Simulation summary

| Formula | Symmetry | Functional | Result |
|---|---|---|---|
| Ga5La2Rh | Cmcm, No. 63 | r²SCAN | V/N 20.9 Å3/atom |
| Co8MnS8 | Fm-3m, No. 225 | r²SCAN | Co–S nearest-neighbor distance 2.15 Å; Mn–S nearest-neighbor distance 2.48 Å |
| F12NaTl4 | I4/mmm, No. 139 | r²SCAN | V/N 17.7 Å3/atom |
| Cs3LaTe6Tm2 | C2/m, No. 12 | r2SCAN+rVV10 | electron effective mass in a direction tilted 3 degrees from the perpendicular to the ab plane 0.60 m_0; electron effective mass perpendicular to that direction 0.45 m_0 |
| BBr2O3RbZn2 | R32, No. 155 | r²SCAN | electric field gradient (EFG) Vzz at oxygen nuclei -6.32 ×10²¹ V/m²; (Vxx − Vyy)/Vzz at the O site 0.91; O quadrupolar coupling constant CQ (absolute value) 3.91 MHz; highest-frequency O NQR line 1.05 MHz; electric field gradient (EFG) Vzz at bromine nuclei 20.8 ×10²¹ V/m²; (Vxx − Vyy)/Vzz at the Br site 0.00 |
| (C4H8O2S2)(C4H6O4) | P-1, No. 2 | r2SCAN+rVV10 | hole mass 3° off the a-axis 4.4 m_0; hole effective mass at 3 degrees from the direction perpendicular to the ab plane 17 m_0; hole mass 4° off the (010) normal 48 m_0 |
| ordered Ag2Te0.5S0.5 | Imma, No. 74 | r²SCAN | Ag 4d partial density of states at the Fermi level per eV per Ag atom 0.004; Te 5s partial density of states at the Fermi level per eV per Te atom 0.001; Te 5p partial density of states at the Fermi level per eV per Te atom 0.029; S 3p partial density of states at the Fermi level per eV per S atom 0.023 |
| NaCuTiTeSe2 | P21/m | r²SCAN | Cu–Se nearest-neighbor distance 2.39 Å; Ti–Se nearest-neighbor distance 2.58 Å; Cu–Te nearest-neighbor distance 2.59 Å; Na–Se nearest-neighbor distance 2.98 Å |